cleavage of the Si–O bond in Si(OSiH3)2(CH3)-OSiH3, a molecular model of low-k organosilicate glass, by aqueous H3PO4, 3 additional explicit water molecules, 1 M etchant, associative mechanism
functional: ωB97M-V/SMD//B3LYP-D4
remark: this method missed its lab check
in vacuo electronic energy contribution to the free energy of activation at 25 °C: -29.6 kJ/mol
implicit-solvent correction to the activation free energy at 25 °C: 47.7 kJ/mol
ΔZPVE term in ΔG‡ (25 °C): 4.6 kJ/mol
thermal enthalpy contribution to ΔG‡ at 25 °C: -4.4 kJ/mol
activation entropy term −TΔS‡ at 25 °C: 69.8 kJ/mol

HfHCl* → HfCl* + H* on Hf/N-terminated HfN(100)
functional: harmonic transition-state theory on RPBE//rev-vdW-DF2
log10(k_f/s⁻¹) at 200 °C: -0.8
log10(k_f/s⁻¹) at 300 °C: 1.7
log10(k_f/s⁻¹) at 400 °C: 3.4